Calculated properties

## an O vacancy near the interface of amorphous La2O3 on amorphous HfO2, 3.2 Å into the amorphous HfO2 from interface 2, at a site bonded to 3 Hf
HSE06 results
remark: one site in one model
net spin magnetic moment in charge state +2: 0.00 μB
smallest Hf-Hf interatomic distance across the vacant site (charge state +2): 3.61 Å

## diamond cubic Si in Fd-3m, Bi on Si's site next to interstitial C, net spin 1 μB at charge 0 and 0 μB at charge -1
HSE06 + one-dimensional multiphonon theory results
remark: other routes probably dominate; such values missed their lab check badly, and real capture can be far faster
direct NMP electron capture cross section, 300 K, charge state 0: 1e-16 cm²
direct NMP electron capture cross section, 150 K, charge state 0: 2.7e-17 cm²
direct NMP electron capture cross section, 450 K, charge state 0: 2.6e-16 cm²
electron capture coefficient Cn at 300 K by direct multiphonon capture, initial charge state 0: 2.1e-09 cm³/s
local Arrhenius activation energy of the electron-capture cross-section σn at about 300 K, trap charge 0 before capture: 0.06 eV

## amorphous HfO2 with a surface fluorine density of 6.7 nm⁻², surface F atom (bonded to Hf; accepting an H bond from O; 1.6 Å below the adsorbate-free surface's top heavy atom) beside intact adsorbed MeOH, surface coverage 0.84 nm⁻²
HSE06 ΔSCF on r2SCAN+rVV10 geometries results
remark: its lab check passed, but had no case like this; one small patch, and a learned potential made the glass; the surface is metastable, as it has a lower form; a bond of the surface opens
EB(F 1s) (adsorbate-free surface E_vac = 0, calibrated to one experimental line): 690.84 eV

## amorphous In-Ga-Zn oxide (In:Ga:Zn = 2:1:1), O atom (bonded to 3 In and 1 Zn; 2.94 Å from the defect) at an O vacancy with one H 2.6 Å away (charge -1; as H on metal; the missing O was bonded to 1 In, 1 Ga and 2 Zn; the metals nearest to the vacant site are Ga at 1.6 Å, In at 1.7 Å, Zn at 2.2 Å, Zn at 2.3 Å and Zn at 3.6 Å)
LAK on r2SCAN geometries results
remark: such values missed their lab check; a learned potential made the glass; metals trap two of the electrons, and in HSE06 such forms are almost never as stable as charge +1
NQCC C_Q for ¹⁷O: -2.15 MHz

## corundum (aluminum(III) oxide), zinc-fluorine pair (ZnAl–FO), charge state -2
r²SCAN results
remark: such values missed their lab check, which had only other elements
initial-state chemical shift of the aluminum 2p binding energy for one atom 1.9 Å from the centre of the defect, referenced to the perfect lattice: -0.41 eV
initial-state chemical shift of the aluminum 2p binding energy for one atom 2.1 Å from the centre of the defect, referenced to the perfect lattice: -0.55 eV
initial-state chemical shift of the aluminum 2p binding energy for one atom 2.4 Å from the centre of the defect, referenced to the perfect lattice: -1.01 eV
initial-state chemical shift of the aluminum 2p binding energy for one atom 3.1 Å from the centre of the defect, referenced to the perfect lattice: -0.67 eV
initial-state chemical shift of the aluminum 2p binding energy for one atom 3.4 Å from the centre of the defect, referenced to the perfect lattice: -1.33 eV

## gallium mononitride (GaN), beryllium-cadmium pair (Be_i–Cd_Ga), charge +1, C1 but nearly Cs symmetry, local vibrational mode: the highest of 7, mainly a stretch of N-Be
RPBE at r2SCAN's lattice results
wave number within the harmonic approximation: 946 cm-1

## reaction Cu(P(CH3)3)(Cp)* → Cu(Cp)* + P(CH3)3* on Al-terminated θ-CuAl2(001) precovered with 3.3 (Cp) per nm², slab area 1.83 × 10⁻¹⁴ cm² per cell
harmonic transition-state theory on RPBE//rev-vdW-DF2 results
remark: the barrier may be far too high, as the path may not begin at the reactant's lowest pose; the layer rearranges into a higher form than its reference, and a lower one may exist; the search may have missed a lower arrangement of the layer; may be too fast, as any rise to the separated fragments isn't counted; the reactant is unbound in this method, so this means little
log10(kf/s⁻¹) at 200 °C: -12.5
log10(kf/s⁻¹) at 300 °C: -8.4
log10(kf/s⁻¹) at 400 °C: -5.4

## added Co atom in a-Nb2O5, energetically preferred site of each cell, arithmetic mean over cells
r²SCAN results
remark: not checked against measurements; a learned potential made the glass; charge or spin leaves the guest in some cells; an electronic state is unsure
ε(+/0) − Ev: 2.94 eV

## bixbyite In2O3 in Ia-3, Tc on In's site, charge +3, spin 1/2, on the In site with 6 O at a mean 2.19 Å, about C2 symmetry, nucleus: In with 5 O at 2.08 to 2.20 Å, 3.48 Å from the atom with the most spin, mean of 2 alike
HSE06 results
remark: the sign means little, as η is near 1
quadrupolar coupling constant CQ of ¹¹⁵In: 79.2 MHz
electric field gradient asymmetry parameter: 0.98

## indium monophosphide (InP) in F-43m, ordered alloy with boron at a site fraction x = 1/8 on the indium sublattice, neutral In7BP8 supercell, space group F-43m, (111)[11-2] shear, all other stress components relaxed
r²SCAN results
volume strain εV under 1.4% applied shear strain: 0.0 %
volume strain εV under 3.5% applied shear strain: 0.0 %
volume strain εV under 7% applied shear strain: -0.1 %
volume strain εV under 10.5% applied shear strain: -0.3 %
volume strain εV under 14% applied shear strain: -0.6 %
volume strain εV under 17.5% applied shear strain: -0.9 %

## β-Si3N4(0001) with 6.0 Si-H and 6.0 NH per nm², etch step (*N)2(*NH)SiH + HF(g) + NH3(g) → (*N)2(*NH)SiF + H2(g) + NH3(g) (HF replacing H, with NH3 as the proton's relay), 1.50 nm² cell
r2SCAN+rVV10 results
change in outward dipole moment per cell after the reaction step and removal of any gaseous product, relative to the surface before the step: -0.10 e Å

## one Cd atom on a free-standing octahedral (1T) TiS2 monolayer missing one S atom from the upper face and a nearest S atom from the lower face, adsorbed state, relaxed
r2SCAN+rVV10 results
remark: this method missed its lab check
magnitude of z relative to the sheet midplane: 1.91 Å

## ordered Hf0.5Zr0.5O2 in Pc, fluorine-aluminum pair (FO–AlHf), polar orthorhombic phase, Hf and Zr in alternate (001) planes, charge +1, spin 1/2, on the O site with 2 Hf and 1 Zr at a mean 2.11 Å, about C1 symmetry, nucleus: F with 1 Hf at 2.08 Å and 1 Zr at 2.21 Å, part of the defect, 2.61 Å from the atom with the most spin
HSE06 results
remark: a lower, rearranged state exists; in a test radical the isotropic part was over 25% off the all-electron value
smallest-magnitude ¹⁹F HFC tensor principal component: -8.94 MHz
middle-magnitude ¹⁹F HFC tensor principal component: -9.16 MHz
¹⁹F hyperfine A-tensor eigenvalue with the largest absolute value: 29.1 MHz
AFC^core(¹⁹F): -6.41 MHz

## amorphous Ga-Zn-O with Ga:Zn = 5:1, O atom (bonded to 3 Ga at 1.87 to 1.93 Å), sample 7, generated by quenching, no defect introduced
LAK on r2SCAN geometries results
remark: such values missed their lab check; a learned potential made the glass
NQCC C_Q for ¹⁷O: 5.33 MHz

## reaction Sc(MeCp)3* + H* → Sc(MeCp)2* + MeCpH* on Al/Sc-terminated Al3Sc(111) precovered with 6.9 H per nm², 2.03 nm² cell, MeCpH: 1-methylcyclopentadiene
harmonic transition-state theory on rev-vdW-DF2 results
remark: this method missed its lab check on clean surfaces' barriers; the surface itself rearranges; the layer rearranges into a higher form than its reference, and a lower one may exist; the search may have missed a lower arrangement of the layer; the path may rise further; the barrier may be too low, as DFT didn't follow the whole path; only an estimate, as no saddle converged; may be too fast, as any rise to the separated fragments isn't counted
common logarithm of the rate constant of the forward reaction in s⁻¹ per site, at 200 °C and unit coverages: -1.5
common logarithm of the rate constant of the forward reaction in s⁻¹ per site, at 300 °C and unit coverages: 1.2
common logarithm of the rate constant of the forward reaction in s⁻¹ per site, at 400 °C and unit coverages: 3.1

## polar Pca2_1 Hf0.5Zr0.5O2(001) slab between the Ti faces of two TiN(111) electrodes shorted together, 8 cation planes thick, ordered alloy, rock-salt TiN strained to fit the film, abrupt single-domain model, polarization counted from cubic fluorite, polarized from bottom to top, with one O vacancy between cation planes 5 and 6 from the bottom, on a site that is threefold in the bulk, one per 79 Å², neutral cell
spin-polarized r2SCAN+rVV10 on geometries relaxed without spin results
remark: not checked against measurements; the film became distorted at an interface
uncorrected E_vac relative to O2 at 0 K: 6.73 eV

## monoclinic zirconium(IV) oxide in P21/c, carbon-carbon pair (CO–CO), charge -1, spin 1/2, on the O site with 4 Zr at a mean 2.21 Å and the O site with 3 Zr at a mean 2.09 Å, about C1 symmetry, nucleus: Zr with 5 O at 2.04 to 2.51 Å and 2 C at 2.14 to 2.18 Å, 2.18 Å from the atom with the most spin
PBEsol on HSE06 geometries results
remark: this charge is never the stable one
Voronoi atomic spin population ρ: 0.023 electrons

## reaction Ti(CH3)(Cp)* → Ti(CH3)* + (Cp)* on Si/Ti-terminated C54-TiSi2(131) (axes a < b < c)
harmonic transition-state theory on RPBE//rev-vdW-DF2 results
remark: the saddle has no imaginary mode on a rigid slab; the surface itself rearranges; the barrier may be too low, as DFT didn't follow the whole path; a much lower path may exist; DFT didn't follow the whole path
log10(kf/s⁻¹) at 200 °C: -8.5
log10(kf/s⁻¹) at 300 °C: -4.8
log10(kf/s⁻¹) at 400 °C: -2.2
log10 of the reverse rate constant in s⁻¹ at 300 °C, per site at unit coverages: 2.9

## GaAs in F-43m, Ga on As's site at the Ga core of the perfect 60° dislocation, Burgers vector 1/2⟨110⟩, line along ⟨110⟩, glide plane (111), core structure: glide set, with a 5/7 ring and a single period, one defect per 16.0 Å of line
r²SCAN results
Ga nearest-neighbour distance at the dislocation core (q = -2): 2.40 Å
Löwdin charge on Ga at the dislocation core in charge state -2: -0.28 e
distance from the dislocation core center to the most stable site, q = -2: 3.3 Å
ΔV/V (Voronoi) of its most favorable site in the clean core (q = -2): 15.2 %

## a-InGaZnO (In:Ga:Zn = 1:2:1), O atom (bonded to 3 In and 1 Zn; 2.92 Å from the defect) at an O vacancy with one H 3.9 Å away (charge -1; as H on metal; the missing O was bonded to 1 In, 2 Ga and 1 Zn; the metals nearest to the vacant site are Ga at 1.8 Å, In at 2.0 Å, In at 2.2 Å, Zn at 2.5 Å and In at 3.2 Å)
LAK on r2SCAN geometries results
remark: such values missed their lab check; a learned potential made the glass; the structure isn't a minimum in HSE06; metals trap two of the electrons, and in HSE06 such forms are almost never as stable as charge +1
NQCC C_Q for ¹⁷O: -3.24 MHz

## aluminium nitride (AlN), lithium-lithium pair (LiAl–LiAl), energetically preferred configuration in each charge state
DD-r2SCAN results
remark: the pair may not be bound; not checked against measurements
ε(2−/3−) − Ev: 2.76 eV
linear pressure coefficient of ε(-2/-3) − E_VBM: 3 meV/GPa
pressure dependence of the (-2/-3) level depth below EC, d(EC − ET)/dP: 41 meV/GPa

## the reaction SiHCl3* → SiHCl2* + Cl* on Co/Si-terminated CoSi(100) precovered with 3.4 CO per nm², 1.17 nm² cell
harmonic transition-state theory on optB88-vdW//rev-vdW-DF2 results
remark: the same calculation in rev-vdW-DF2 missed its lab check on clean surfaces' barriers; only an estimate, as no saddle converged
log10 of the reverse rate constant in s⁻¹ at 300 °C, per site at unit coverages: 7.8
log10 of the reactive sticking probability at 300 °C, assuming no blocking by the layer: 0.0

## amorphous Ga-Zn-O with Ga:Zn = 1:1, O atom (bonded to 2 Ga and 1 Zn; 3.75 Å from the defect) at an O vacancy with one H 2.2 Å away (charge -1; as H on metal; the missing O was bonded to 1 Ga and 3 Zn; the metals nearest to the vacant site are Zn at 1.5 Å, Zn at 1.9 Å, Zn at 2.1 Å, Ga at 2.3 Å and Ga at 3.4 Å)
r²SCAN results
remark: such values missed their lab check; a learned potential made the glass; the structure isn't a minimum in HSE06; metals trap two of the electrons
NQCC C_Q for ¹⁷O: 5.71 MHz
quadrupolar asymmetry parameter ηQ: 0.13

## reaction AlH2(EtCp)* → AlH2* + (EtCp)* on Al/Ru-terminated RuAl(110)
rev-vdW-DF2 results
remark: this method missed its lab check; an adsorbate's ring lies on the surface, and has nearly left its metal; close to its periodic image, so may depend on the cell's size; the barrier may be too low, as DFT didn't follow the whole path
forward activation barrier from the adsorbed reactant: 1.26 eV

## Ga vacancy-H complex in the near-interface region of Al2O3 on (0001) GaN, in the GaN, 3.4 Å away from interface 1 with Al2O3, gallium face (0001)
HSE06 results
remark: one site in one model; the defect moves or rebonds away from this site; includes a wider rearrangement of the stack; not checked against measurements
H binding energy at fixed charge state q = +4 (free-atom reference, positive = bound): 4.52 eV
H binding energy at fixed charge state q = +3 (free-atom reference, positive = bound): 4.21 eV
H binding energy at fixed charge state q = +2 (free-atom reference, positive = bound): 3.90 eV
H binding energy at fixed charge state q = +1 (free-atom reference, positive = bound): 4.60 eV
binding energy relative to an isolated H atom (positive if bound) with the Fermi level at the valence band maximum of GaN: 4.52 eV
BE w.r.t. free H atom (positive = bound, midgap EF in GaN): 3.97 eV

## W at the Σ9 (221)[1-10] symmetric tilt boundary in face-centred cubic Ir, substitutional (Ir replaced), solute loading 2.25 atoms per nm²
PBEsol + spin-orbit coupling + Landauer transport results
remark: the same calculation in r2SCAN missed its lab check on pure metals' clean boundaries; may not be converged
solute-induced increase in specific grain boundary resistance: 0.112 fΩ m²
resistance–area product (RA): 0.783 fΩ m²
mean electron reflectance: 59.5 %
areal Landauer conductance: 0.7589 ×10¹⁵ S/m²

## a-InGaZnO (In:Ga:Zn = 2:1:3), Ga atom (bonded to 4 O at 1.83 to 1.91 Å), sample 3, generated by quenching, no defect introduced
LAK on r2SCAN geometries results
remark: such values missed their lab check; a learned potential made the glass
⁷¹Ga QCC (C_Q): 11.6 MHz

## As2Se3 in the amorphous state, reaction As-As + HCl → As-Cl + H-As of one molecule with one As-As bond, representative 2.52 Å As–As bond, attacked As with 2 Se + 1 As neighbours, leaving As with 2 Se + 1 As at 93° and 106° to the bond
rev-vdW-DF2 on r2SCAN+rVV10 geometries results
remark: the same calculation in r2SCAN+rVV10 missed its lab check on reaction energies; a learned potential made the glass
ΔE_rxn (vs. free molecule + empty glass, negative = favourable): 0.10 eV

## gaseous Co(CO)2(NO)(OH2), name: aquadicarbonyl(nitrosyl)cobalt
binary-encounter-Bethe (BEB) theory on Hartree-Fock orbitals with an ωB97M-V threshold results
remark: not checked against measurements; its ionization threshold is unsure; Hartree-Fock's electronic state differs from DFT's, so it's rougher; spin-contaminated
electron-impact ionisation rate coefficient for Maxwellian electrons at kT = 2 eV: 4.3e-16 m³/s
electron-impact ionisation rate coefficient for Maxwellian electrons at kT = 3 eV: 2.5e-15 m³/s
electron-impact ionisation rate coefficient for Maxwellian electrons at kT = 5 eV: 1.3e-14 m³/s

## reaction MoH2Cp2* → MoH2(cyclo[CCHCHCHCH])(Cp)* + H* on Mo(110)
RPBE//rev-vdW-DF2 results
remark: this method puts whole depositions too far uphill; an adsorbate's ring lies on the surface, and has nearly left its metal
surface reaction energy ΔE, each adsorbate in its own cell: -0.92 eV

## reaction SiH3CH3* → CH3* + SiH3* on Ni/Si-terminated NiSi(111) precovered with 6.9 Cl per nm², slab area 1.16 × 10⁻¹⁴ cm² per cell
rev-vdW-DF2 results
remark: not checked against measurements; the layer rearranges into a higher form than its reference, and a lower one may exist
surface reaction energy ΔE, each adsorbate in its own cell: -0.04 eV

## a-InGaZnO (In:Ga:Zn = 2:3:1), O atom (bonded to 3 Ga; 3.94 Å from the defect) at interstitial H (charge -1; as H on metal; nearest metals In at 1.9 Å, In at 2.0 Å, Ga at 2.7 Å, In at 3.1 Å and Zn at 3.2 Å)
HSE06 on r2SCAN geometries results
remark: such values missed their lab check; a learned potential made the glass; usually not the lowest form at this charge; includes a lasting rearrangement of the glass
NQCC C_Q for ¹⁷O: 5.38 MHz